Simulation summary

Formula & System & Theory & Remark & Result \\
\hline
amorphous MgSiO3 & reaction Si-O + H2O → Si-OH + H-O of one molecule with one Si-O bond, at one 1.62 Å bond picked as typical, with the attacked Si bonded to 4 O, and the leaving O to 2 Si at an angle of 122° to the bond & transition-state theory on r²SCAN+rVV10 & not checked against measurements; a learned potential made the glass; other bonds change too; may be several orders of magnitude too high; the search is unsure in glasses with a metal; the highest of 2 saddles; rough, as the saddle's unstable mode wasn't resolved; the attacked bond doesn't fully break; no tunnelling or back reaction & log₁₀ k_eff (effective rate per bond in s⁻¹, equilibrium with 1 bar gas, 25 °C) -15.0 \\
amorphous Nb2O5 & reaction Nb-O + H2O → Nb-OH + H-O of one molecule with one Nb-O bond, at one 1.86 Å bond picked for a low transition state and for a low product, with the attacked Nb bonded to 5 O, and the leaving O to 2 Nb at an angle of 110° to the bond & transition-state theory on r²SCAN+rVV10 & not checked against measurements; a learned potential made the glass; other bonds change too; may be several orders of magnitude too high; the search is unsure in glasses with a metal; the attacked bond doesn't fully break; counted from a lower form of the glass; no tunnelling or back reaction & log₁₀ k_eff (effective rate per bond in s⁻¹, equilibrium with 1 bar gas, 25 °C) 2.3 \\
amorphous Al3O3N & reaction Al-O + H2O → Al-OH + H-O of one molecule with one Al-O bond, at one 1.79 Å bond picked as typical, with the attacked Al bonded to 2 O and 2 N, and the leaving O to 3 Al at angles of 89° and 131° to the bond & transition-state theory on r²SCAN+rVV10 & not checked against measurements; a learned potential made the glass; other bonds change too; the search is unsure in glasses with a metal; rough, as the saddle's unstable mode wasn't resolved; the attacked bond doesn't fully break; no tunnelling or back reaction & log₁₀ k_eff (effective rate per bond in s⁻¹, equilibrium with 1 bar gas, 400 °C) -9.3; log₁₀ k_eff (effective rate per bond in s⁻¹, equilibrium with 1 bar gas, 900 °C) -3.5 \\
amorphous SrTiO3 & reaction Ti-O + H2O → Ti-OH + H-O of one molecule with one Ti-O bond, at one 1.87 Å bond picked as typical, with the attacked Ti bonded to 4 O, and the leaving O to 2 Ti and 2 Sr at angles of 89°, 91° and 136° to the bond & transition-state theory on r²SCAN+rVV10 & not checked against measurements; a learned potential made the glass; other bonds change too; the search is unsure in glasses with a metal; rough, as the saddle's unstable mode wasn't resolved; leaves out any barrier to the bond's final parting; a higher saddle may lie on the way; no tunnelling or back reaction & log₁₀ k_eff (effective rate per bond in s⁻¹, equilibrium with 1 bar gas, 400 °C) 1.4; log₁₀ k_eff (effective rate per bond in s⁻¹, equilibrium with 1 bar gas, 900 °C) 2.7 \\
borophosphosilicate glass with three B and two P to 14 Si (modelled as Si28B6P4O75) & reaction B-O + NH3 → B-NH2 + H-O of one molecule with one B-O bond, at one 1.35 Å bond picked as typical, with the attacked B bonded to 3 O, and the leaving O to 1 B and 1 Si at an angle of 149° to the bond & transition-state theory on r²SCAN+rVV10 & not checked against measurements; the glass is a bond-switching model; other bonds change too; may be several orders of magnitude too high; no tunnelling or back reaction & log₁₀ k_eff (effective rate per bond in s⁻¹, equilibrium with 1 bar gas, 25 °C) -14.0 \\
hydrogenated amorphous silicon carbonitride (a-SiCN:H, 21 at.% H, Si46N32C26H28 cell) & reaction Si-N + H2O → Si-OH + H-N of one molecule with one Si-N bond, scission of a representative 1.79 Å bond, with 4 N around the attacked silicon and 3 Si around the leaving nitrogen, whose other bonds lie 115° and 124° from it & transition-state theory on r²SCAN+rVV10 & not checked against measurements; the glass is a bond-switching model; other bonds change too; this glass's gap and easiest reactions may be those of defects; no tunnelling or back reaction & log₁₀ k_eff (effective rate per bond in s⁻¹, equilibrium with 1 bar gas, 400 °C) -9.0; log₁₀ k_eff (effective rate per bond in s⁻¹, equilibrium with 1 bar gas, 900 °C) -3.1 \\
amorphous-phase HfAl2O5 & reaction Al-O + NH3 → Al-NH2 + H-O of one molecule with one Al-O bond, scission of a representative 1.85 Å bond, with 5 O around the attacked aluminum and 3 Al around the leaving oxygen, whose other bonds lie 100° and 131° from it & transition-state theory on r²SCAN+rVV10 & not checked against measurements; a learned potential made the glass; other bonds change too; may be several orders of magnitude too high; the search is unsure in glasses with a metal; rough, as the saddle's unstable mode wasn't resolved; no tunnelling or back reaction & log₁₀ k_eff (effective rate per bond in s⁻¹, equilibrium with 1 bar gas, 25 °C) -40.6 \\
Si42C10O64 model of amorphous silicon oxycarbide containing 9 at.% carbon and no hydrogen & reaction Si-O + NH3 → Si-NH2 + H-O of one molecule with one Si-O bond, single reaction site picked for a low TS: breaking bond 1.67 Å, first shell of attacked Si 4 O, first shell of leaving O 2 Si, angle at leaving atom 158° & transition-state theory on r²SCAN+rVV10 & not checked against measurements; the glass is a bond-switching model; other bonds change too; may be several orders of magnitude too high; no tunnelling or back reaction & log₁₀ k_eff (effective rate per bond in s⁻¹, equilibrium with 1 bar gas, 25 °C) 0.6 \\
hydrogenated amorphous silicon nitride (a-SiN:H, 20 at.% H, Si44N62H26 supercell) & reaction Si-N + H2O → Si-OH + H-N of one molecule with one Si-N bond, at one 1.79 Å bond picked for a low transition state and for a low product, with the attacked Si bonded to 1 H and 3 N, and the leaving N to 1 H and 2 Si at angles of 109° and 136° to the bond & transition-state theory on r²SCAN+rVV10 & not checked against measurements; the glass is a bond-switching model; includes a lasting rearrangement of the glass; no tunnelling or back reaction & log₁₀ k_eff (effective rate per bond in s⁻¹, equilibrium with 1 bar gas, 400 °C) 5.3; log₁₀ k_eff (effective rate per bond in s⁻¹, equilibrium with 1 bar gas, 900 °C) 5.3 \\
amorphous-phase Al2SiO5 & reaction Si-O + H2O → Si-OH + H-O of one molecule with one Si-O bond, scission of a representative 1.61 Å bond, with 4 O around the attacked silicon and 2 Si subtending 144° at the leaving oxygen & transition-state theory on r²SCAN+rVV10 & not checked against measurements; a learned potential made the glass; other bonds change too; may be several orders of magnitude too high; the search is unsure in glasses with a metal; the highest of 2 saddles; a higher saddle may lie on the way; no tunnelling or back reaction & log₁₀ k_eff (effective rate per bond in s⁻¹, equilibrium with 1 bar gas, 25 °C) -29.8 \\
amorphous-phase HfSiO4 & reaction Hf-O + NH3 → Hf-NH2 + H-O of one molecule with one Hf-O bond, at one Hf–O–Hf bridge of 107° chosen for a low-energy transition state and product, scissile bond 1.97 Å, 6 O around the attacked Hf, 2 Hf around the leaving O & transition-state theory on r²SCAN+rVV10 & not checked against measurements; a learned potential made the glass; other bonds change too; may be several orders of magnitude too high; the search is unsure in glasses with a metal; the attacked bond doesn't fully break; no tunnelling or back reaction & log₁₀ k_eff (effective rate per bond in s⁻¹, equilibrium with 1 bar gas, 25 °C) -15.3 \\
amorphous-phase TiO2 & reaction Ti-O + H2 → Ti-H + H-O of one molecule with one Ti-O bond, single reaction site picked for a low TS: breaking bond 1.87 Å, first shell of attacked Ti 5 O, first shell of leaving O 3 Ti, angles to the bond at leaving atom 101° and 124° & transition-state theory on r²SCAN+rVV10 & not checked against measurements; a learned potential made the glass; other bonds change too; may be several orders of magnitude too high; the search is unsure in glasses with a metal; reducing the cations instead may be far more favourable; the attacked bond doesn't fully break; no tunnelling or back reaction & log₁₀ k_eff (effective rate per bond in s⁻¹, equilibrium with 1 bar gas, 25 °C) -13.4 \\
amorphous Al2O3 & reaction Al-O + H2O → Al-OH + H-O of one molecule with one Al-O bond, at one 1.78 Å bond picked as typical, with the attacked Al bonded to 5 O, and the leaving O to 3 Al at angles of 129° and 136° to the bond & transition-state theory on r²SCAN+rVV10 & not checked against measurements; a learned potential made the glass; other bonds change too; the search is unsure in glasses with a metal; rough, as the saddle's unstable mode wasn't resolved; the attacked bond doesn't fully break; a higher saddle may lie on the way; no tunnelling or back reaction & log₁₀ k_eff (effective rate per bond in s⁻¹, equilibrium with 1 bar gas, 400 °C) -8.1; log₁₀ k_eff (effective rate per bond in s⁻¹, equilibrium with 1 bar gas, 900 °C) -2.9 \\
amorphous-phase AlN & reaction Al-N + NH3 → Al-NH2 + H-N of one molecule with one Al-N bond, at one representative 1.84 Å Al–N bond, attacked Al coordinated by 4 N, leaving N by 4 Al at 85°, 126° and 129° to that bond & transition-state theory on r²SCAN+rVV10 & not checked against measurements; a learned potential made the glass; other bonds change too; may be several orders of magnitude too high; the search is unsure in glasses with a metal; the attacked bond doesn't fully break; includes a lasting rearrangement of the glass; no tunnelling or back reaction & log₁₀ k_eff (effective rate per bond in s⁻¹, equilibrium with 1 bar gas, 25 °C) -45.7 \\
amorphous-phase Na2Si2O5 & reaction Si-O + H2O → Si-OH + H-O of one molecule with one Si-O bond, one typical scissile bond of 1.58 Å, first coordination shell of the attacked Si: 4 O, of the leaving O: 1 Si, 3 Na at 92°, 108° and 132° from the bond & transition-state theory on r²SCAN+rVV10 & not checked against measurements; a learned potential made the glass; other bonds change too; the search is unsure in glasses with a metal; the attacked bond doesn't fully break; no tunnelling or back reaction & log₁₀ k_eff (effective rate per bond in s⁻¹, equilibrium with 1 bar gas, 400 °C) -2.6; log₁₀ k_eff (effective rate per bond in s⁻¹, equilibrium with 1 bar gas, 900 °C) 0.5 \\
amorphous-phase La2Si2O7 & reaction Si-O + H2O → Si-OH + H-O of one molecule with one Si-O bond, one representative site: d(Si–O) = 1.64 Å, attacked Si neighbors 4 O, leaving O neighbors 1 Si + 2 La, ∠Si–O–X = 95°, 118° from this bond & transition-state theory on r²SCAN+rVV10 & not checked against measurements; a learned potential made the glass; other bonds change too; the search is unsure in glasses with a metal; the highest of 3 saddles; rough, as the saddle's unstable mode wasn't resolved; a higher saddle may lie on the way; no tunnelling or back reaction & log₁₀ k_eff (effective rate per bond in s⁻¹, equilibrium with 1 bar gas, 400 °C) -4.3; log₁₀ k_eff (effective rate per bond in s⁻¹, equilibrium with 1 bar gas, 900 °C) -0.3 \\